Simulation summary

With the study of doping limits (r2SCAN, against HSE06's band edges), we obtain for wurtzite-derived N2TiZn a VBM-referenced Fermi energy at the hole-doping limit of 1.55 eV and an upper limit of the Fermi level under n-type doping, measured down from the CBM of 0.91 eV.
Calculations on triclinic Bi25O38 (P1, no. 1) with r2SCAN+rVV10 yield a crystallographic density Dx of 9.09 g/cm^3, a decomposition energy (negative if stable) of 36 meV atom⁻¹ and a cohesive energy of 4.03 eV/atom.
Calculations on PrCd3P3 (P63/mmc) with HSE06 (remark: without spin-orbit coupling) yield a valence band complexity factor Nv*K* from HSE06 of 2.2, a minimum effective mass of holes over all directions at the HSE06 level of 0.34 m₀, a HSE06-calculated hole mass mh along the highest-mass direction of 0.87 m₀, a minimum same-k energy spacing between the topmost valence band and the next near the valence band maximum in HSE06 of 0.00 eV, an assured hole complexity factor calculated with the HSE06 hybrid functional of 2.2 and an assured hole density-of-states effective mass (HSE06) of 0.72 m₀.
Calculations on orthorhombic Mo3Si3W2 (Ibam, no. 72) with PBEsol yield a mean surface energy of the equilibrium morphology of 2.67 J/m2, an area fraction of the dominant facet family in the Wulff shape of 15 %, an equilibrium crystal shape (ECS) flatness of 1.03, an elongation of the equilibrium morphology of 1.04, an equilibrium morphology sphericity of 0.97 and an energy of formation of a 5 nm nanocrystal of -0.080 eV/atom.
With r2SCAN+U, we obtain for triclinic O39Sr16V12 (P1, no. 1) a mean atomic volume of 12.5 Å³ per atom.
Calculations on MgW15Rh48 (Fmm2) with r2SCAN yield a bulk elastic modulus of 304 GPa.
Calculations on triclinic GaHf27N54Zr26 (P-1, no. 2) with r2SCAN yield a mean atomic volume of 11.8 Å³ per atom.
With r2SCAN, we obtain for orthorhombic Ag4In9Sr11 (Cmmm, no. 65) a modulus of rigidity of 18 GPa and a Young's modulus of 45 GPa.
Calculations on orthorhombic MnScSi2 (Pbam, no. 55) with r2SCAN yield a site magnetic moment (max.) of 2.40 μB, a μ0M of 0.00 T, an absolute DOS spin polarization at EF of 0.00 % and a lowest energy among non-FM spin configurations, referenced to FM of -59 meV per magnetic atom.
Calculations on monoclinic O6SbScSr2 with r2SCAN yield a high-frequency dielectric constant ε∞ (r2SCAN) of 3.89.
With r2SCAN+U, we obtain for monoclinic Cu16La15O48Y (Cm, no. 8) a ΔEf of -2.27 eV/atom.
With HSE06, we obtain for Ba2Zn3As2O2 (I4/mmm) a computed E_gap of 1.09 eV.
Calculations on BaZrF6 (P21/c) with r2SCAN+rVV10 yield an elongation of the equilibrium morphology of 1.14, an equilibrium crystal shape (ECS) flatness of 1.1, an area fraction of the dominant facet family in the Wulff shape of 28 %, a mean surface energy of the equilibrium morphology of 0.553 J/m2, an energy of formation of a 5 nm nanocrystal of -4.159 eV/atom and an equilibrium morphology sphericity of 0.94.
With r2SCAN, we obtain for the monoclinic B3La2Li3O9 (10-1) surface (P2_1/c, no. 14) (remark: perhaps lowered by a distortion) a surface energy of 0.83 J/m2.
With r2SCAN, we obtain for orthorhombic CGa3N3Si (Pmn2_1, no. 31) a mean atomic volume of 11.1 Å³ per atom.
Calculations on trigonal AlMoSi (P3_212, no. 153) with r2SCAN yield an oxygen adsorption energy calculated with the r²SCAN functional of -1.52 eV, a nitrogen adsorption energy calculated with the r²SCAN functional of -1.25 eV and a r²SCAN adsorption energy difference ΔE_N* − ΔE_O* of 0.277 eV.
With r2SCAN, we obtain for hexagonal InScZn (P6_3mc, no. 186) a computed E_gap of 0.00 eV.
With derived from HSE06, and from the study of doping limits (r2SCAN+rVV10, against HSE06's band edges), we obtain for tetragonal Ga2O6Sr3 (I4/mmm, no. 139) a width of the Fermi-level window between the doping limits of 2.20 eV.
Calculations on tetragonal ordered In0.5Al0.5Bi (I-42d, no. 122) with PBEsol yield a bulk elastic modulus of 39 GPa.
Calculations on an interstitial Na atom in trigonal Bi2Mg4O9 (P-3c1, no. 165) with the study of a defect (r2SCAN, against HSE06's band edges) yield a defect formation energy E_f (EF at midgap, most favorable chemical potentials) of 0.81 eV and a midgap interstitial formation energy E_form relative to the elemental phase of -2.14 eV.
Calculations on tetragonal GaLiSe4Sn (I-4, no. 82) with r2SCAN+rVV10 yield a crystallographic density Dx of 4.65 g/cm^3, a decomposition energy (negative if stable) of 25 meV atom⁻¹ and a cohesive energy of 3.46 eV/atom.
With r2SCAN+rVV10, we obtain for AgSb15Si16Te48 (R3) a bulk elastic modulus of 25 GPa.
Calculations on the (0001) surface of SrGaSnH (P3m1) with r2SCAN+rVV10 (remark: may be polar) yield a surface energy of 0.84 J/m2.
Calculations on triclinic Ge2O48OsSi21 (P1, no. 1) with r2SCAN yield a mean atomic volume of 12.8 Å³ per atom.
Calculations on an interstitial Ge atom in C49 Si2Ti (Cmcm, no. 63) with r2SCAN yield a lattice volume expansion due to a single germanium interstitial of 22.0 Å³ and a M_tot(host cell + one Ge atom) − M_tot(host cell) of 0.00 μB.
With r2SCAN+rVV10, we obtain for the tetragonal ordered Mg0.5Hg0.5Se (101) surface (I-42d, no. 122) a surface energy of 0.55 J/m2.
Calculations on the (100) surface of CoTaTe3 (P21/m) with r2SCAN yield an electron work function of 4.79 eV.
With r2SCAN, we obtain for cubic FeTcTi2 (Fm-3m, no. 225) a magnetic moment of 0.12 μ_B/atom.
Calculations on tetragonal Bi2PdSr (P4/nmm, no. 129) with r2SCAN+rVV10 yield a ΔEf of -0.64 eV/atom.
Calculations on monoclinic CrFe3O16V4 (P2/m, no. 10) with r2SCAN+U yield a mean atomic volume of 11.8 Å³ per atom.
Calculations on ferroelectric LiNbO3 (R3c, no. 161) with r2SCAN+rVV10 yield a crystallographic density Dx of 4.70 g/cm^3, a decomposition energy (negative if stable) of -27 meV atom⁻¹ and a cohesive energy of 6.21 eV/atom. In experiments on it, the density is 4.63 g/cm³ (single crystal).
Calculations on the orthorhombic Lu3Si4 (114) surface (Immm, no. 71) with r2SCAN yield a surface energy of 1.19 J/m2.